Computed values

Within r2SCAN molecular dynamics, the recoil ejection of H2O from the surface of hydroxylated monoclinic ZrO2(-111), with 2.3 terminal OH, 2.3 bridging OH and 2.3 H2O per nm² (H2O launched as a whole with 1.494 eV along the outward normal, its O having 1 bond to surface Zr and lying 0.23 Å below the outermost atom, 1.33 nm² surface cell, T = 0 K, single trajectory) (remark: may be off, as the trajectory didn't conserve energy well) is found to have a vertical displacement of H2O at 13.3 fs of 0.50 Å, a vertical displacement of H2O at 29.8 fs of 1.02 Å, a vertical displacement of H2O at 49.3 fs of 1.52 Å, a vertical displacement of H2O at 71.8 fs of 2.00 Å and a vertical displacement of H2O at 98.8 fs of 2.51 Å.